DFT results

formula; space group; system; method; V/N [Å³/atom]
Ni₅TiSb; P4/mmm; -; SG4; 13
InHBrI; R3m; -; LDA; 22
Mo6IrPt; Pm-3; -; PBEsol; 15
Ir₃RuNi₂Sc₆; C2/m; -; r2SCAN+rVV10; 16
Au₄PdY; F4̄3m; -; PET-MAD-S 1.6 (machine-learned potential); 19
Al₂Te₅; Cmc2₁; (001)-plane biaxial strain: -1%; r2SCAN+D3(BJ); 32
ScBiSbInO6; R3; at 8 GPa; r2SCAN; 13
In₃MgBa; I4mm; -; WC; 29
V₁₀ZrHf; C2/m; -; r2SCAN; 15
PbSrS₂; P4/mmm; -; MS1; 27
GaAu₂CdBa; I4̄m2; -; r2SCAN+D3(BJ)-ATM+SOC; 24
Ag₂Rb₂SeTe; P6̄m2; (101̄0)-plane biaxial strain: -3%; LDA; 28